Calculations on Mg1 S3 in Pmm2 with GGA-PBE (remark: doubtful: the k-mesh, or the interpolation on it, may be too coarse) yield a volume per atom of 18.9 Å³/atom.
With r²SCAN, we obtain for ordered Sc$_{0.5}$In$_{0.5}$N in P3m1 a formation energy of -1.02 eV atom⁻¹.
Calculations on VRuSi in F-43m with GGA-PBEsol yield a lowest Γ-point phonon frequency excluding acoustic modes (imaginary reported as negative) of 208.7 cm⁻¹.
With LDA, we obtain for Hf1 S4 V1 in P$\bar{6}$m2 (+1.6% biaxial strain in the (0001) plane, other dimensions held) a calculated energy band gap of 0.00 eV.
With TPSS, we obtain for Al1 As3 Ga1 In1 in Imm2 a calculated energy band gap of 0.44 eV.
Calculations on Cu1 F2 Na1 in P4/mmm with r2SCAN+D3(BJ) yield a mean magnitude of the group velocity on the Fermi surface of 1.728 10⁵ m/s.
Calculations on ordered Hg$_{0.5}$Zn$_{0.5}$Te in P3m1 with vdW-DF-cx yield a volume per atom of 32.8 Å³/atom.
Calculations on ordered Na$_{0.75}$Li$_{0.25}$S in P$\bar{6}$m2 (-2% uniaxial strain along [0001]) with PET-MAD-S 1.6 (machine-learned potential) yield a volume per atom of 20.5 Å³/atom.
Calculations on H1 La1 S1 in P4/nmm with HSE yield a calculated energy band gap of 0.75 eV.
With r²SCAN, we obtain for O6 Pb1 Sb2 in R$\bar{3}$m (at 4.5 GPa) a reciprocal of the direction-averaged inverse hole effective mass of 3.543 m0.
Calculations on Pb3STe2 in I4/mmm (-0.8% biaxial strain in the (001) plane) with LDA yield a calculated smallest valence-to-conduction band gap at the same k-point of 0.189 eV.
With GGA-PBEsol, we obtain for Ru (+1.5% biaxial strain in the (10-10) plane) a density of states within about 0.2 eV of the Fermi energy of 0.839 states/eV per atom and a mean magnitude of the group velocity on the Fermi surface of 6.472 10⁵ m/s.